When the second transition state in the aqueous cleavage of the Y-O bond of Y(OH)2(H2O)-OY(OH)2(H2O) (a cluster model of Y2O3) by HF with H3O⁺ (3 further explicit waters, etchant at 1 mol/L, its parts already together, a path on which the metal first binds the new group; at this point: 2 H transfers) is calculated with B3LYP-D4/C-PCM, the Y–O distance to the leaving group is 2.490 Å and the magnitude of the imaginary wavenumber is 718 cm^-1.